First-principles data

Compound	Symmetry	Case	Theory	Remark	Result
HfPtS4	P2/m	-4.5% uniaxial strain along [001]	PBE+D3(BJ)	-	hole eff. mass (directional harmonic avg.) 0.529 mₑ; elastic strain energy 12.59 meV per atom; longitudinal stress in uniaxial tension (+) or compression (−) -4.440 GPa
Mg<sub>2</sub>LaTaO<sub>6</sub>	R-3	-1% equibiaxial strain in (0001)	optB88-vdW	doubtful	hole eff. mass (directional harmonic avg.) 1.700 mₑ
Cu<sub>2</sub>InGaO<sub>4</sub>	C2/m	under uniaxial strain of +2% in the [001] direction, other dimensions fixed	PBEsol	doubtful	hole eff. mass (directional harmonic avg.) 2.460 mₑ
Pb<sub>2</sub>TiSnO<sub>6</sub>	Pmm2	-	PBEsol	-	hole eff. mass (directional harmonic avg.) 0.556 mₑ
Sn<sub>4</sub>S<sub>7</sub>Se	R3m	+2.4% equibiaxial strain in (0001)	PBEsol	-	hole eff. mass (directional harmonic avg.) 0.751 mₑ; elastic strain energy 7.137 meV per atom; average in-plane stress (tensile positive) 1.998 GPa
GaAl4P5	Imm2	-	r2SCAN	-	hole eff. mass (directional harmonic avg.) 0.337 mₑ
Cs<sub>2</sub>SnBrI<sub>5</sub>	I4mm	-	r2SCAN+D3(BJ)-ATM	doubtful	hole eff. mass (directional harmonic avg.) 0.841 mₑ
Zn<sub>6</sub>S<sub>2</sub>Se<sub>3</sub>Te	P3m1	under +4.5% shear between [0001] and [1-100]	revPBE+D3(BJ)	-	hole eff. mass (directional harmonic avg.) 0.303 mₑ
CTi<sub>3</sub>O<sub>8</sub>	P3m1	-	PBEsol	-	hole eff. mass (directional harmonic avg.) 1.645 mₑ
Ta2O5	Pmmn	+0.5% biaxial strain in the (100) plane	PBEsol	-	hole eff. mass (directional harmonic avg.) 2.250 mₑ; elastic strain energy 0.742 meV per atom; average in-plane stress (tensile positive) 1.942 GPa
HfTi<sub>2</sub>SnO<sub>8</sub>	Imm2	-	PBE	-	hole eff. mass (directional harmonic avg.) 2.105 mₑ
ScGa<sub>5</sub>N<sub>6</sub>	Cm	-	LDA	-	hole eff. mass (directional harmonic avg.) 1.244 mₑ
WMo<sub>3</sub>O<sub>12</sub>	Pm	-	r2SCAN	-	hole eff. mass (directional harmonic avg.) 1.749 mₑ
Cd<sub>10</sub>SSe<sub>9</sub>	Cm	under +1.5% shear between [010] and [100]	PBEsol	-	hole eff. mass (directional harmonic avg.) 0.161 mₑ; elastic strain energy 0.358 meV per atom; τ<sub>shear</sub> 0.274 GPa
TiSnO4	Pnc2	-	LDA	doubtful	hole eff. mass (directional harmonic avg.) 2.305 mₑ
Sn<sub>3</sub>GeSi<sub>2</sub>N<sub>8</sub>	Pm	-	PBEsol	doubtful	hole eff. mass (directional harmonic avg.) 2.563 mₑ
trigonal ordered PbS0.25Se0.25Te0.5	#156	-	r2SCAN	-	hole eff. mass (directional harmonic avg.) 0.692 mₑ
Ag<sub>3</sub>NbS<sub>4</sub>	P-43m	-	LDA	-	hole eff. mass (directional harmonic avg.) 0.654 mₑ; VRH shear modulus G 16.02 GPa; Hill-averaged Young's modulus 41.69 GPa; C11 76.58 GPa; C12 14.09 GPa
thortveitite-type Y<sub>2</sub>Si<sub>2</sub>O<sub>7</sub>	-	-1.6% equibiaxial strain in (100)	PBE	doubtful	hole eff. mass (directional harmonic avg.) 2.086 mₑ
WMoSe<sub>2</sub>Te<sub>2</sub>	P-6m2	-	PBE+D3(BJ)	-	hole eff. mass (directional harmonic avg.) 0.593 mₑ; VRH shear modulus G 43.18 GPa; Hill-averaged Young's modulus 102.2 GPa; C11 167.3 GPa; C12 32.15 GPa
Pb<sub>3</sub>Zr<sub>2</sub>TiO<sub>9</sub>	Pm	-	PBEsol	-	hole eff. mass (directional harmonic avg.) 0.558 mₑ
Sn<sub>2</sub>BiNbO<sub>6</sub>	Pmm2	-	rVV10	doubtful	hole eff. mass (directional harmonic avg.) 1.708 mₑ
monoclinic GaAlO<sub>3</sub>	C2/m	-3% equibiaxial strain in (001)	PBEsol	-	hole eff. mass (directional harmonic avg.) 2.286 mₑ; elastic strain energy 20.71 meV per atom; average in-plane stress (tensile positive) -10.13 GPa
MgTiO3	R-3	on the lattice of MgSnO3	r2SCAN	doubtful	hole eff. mass (directional harmonic avg.) 2.235 mₑ
CrO<sub>3</sub>	Ama2	-	r2SCAN	doubtful	hole eff. mass (directional harmonic avg.) 2.208 mₑ
beta-Si<sub>3</sub>N<sub>4</sub>	-	-	PBE	-	hole eff. mass (directional harmonic avg.) 1.042 mₑ
PbZrO<sub>3</sub>	Amm2	under uniaxial strain of -2.4% in the [100] direction, other dimensions fixed	PBE	-	hole eff. mass (directional harmonic avg.) 0.564 mₑ; elastic strain energy 6.723 meV per atom; longitudinal stress in uniaxial tension (+) or compression (−) -5.918 GPa
SnSi<sub>7</sub>C<sub>8</sub>	P3m1	-	PW91	-	hole eff. mass (directional harmonic avg.) 0.622 mₑ
tetragonal PbSiS4	P-4m2	-	PBE+D3(BJ)	doubtful	hole eff. mass (directional harmonic avg.) 1.179 mₑ
Sn<sub>2</sub>SSe<sub>3</sub>	P-3m1	+1% equibiaxial strain in (0001)	GLLB-SC	-	hole eff. mass (directional harmonic avg.) 1.059 mₑ
SnSi<sub>5</sub>	I-4m2	-	LAK	-	hole eff. mass (directional harmonic avg.) 0.207 mₑ
Na3PaF8	I4/mmm	+1.2% uniaxial strain along [001]	r2SCAN+rVV10	doubtful	hole eff. mass (directional harmonic avg.) 2.830 mₑ